Computed values

crystal & system & functional & remark & log10 of the attempt frequency for reaction from the adsorbed state in s⁻¹ at 250 °C & base-10 logarithm of the unimolecular rate constant from the adsorbed state in s⁻¹ at 250 °C \\
\hline
amorphous HfO2 with 6.7 F per nm² & reaction HfCl4 → HfCl4* (between the inhibitors) at a full inhibitor layer of aniline (bound by aniline → aniline*; 3.3 per nm²), less one molecule per cell,, 1.19 nm² cell, gas at 10 Pa & transition-state theory on r2SCAN+rVV10 & not checked against measurements; a lower path may exist; from a constrained structure, not a true saddle; one patch of a glass that a learned potential made; the slab has a lower form; the top may be a constrained point on the way into the layer; with estimated vibrations & 13.1 & 6.3 \\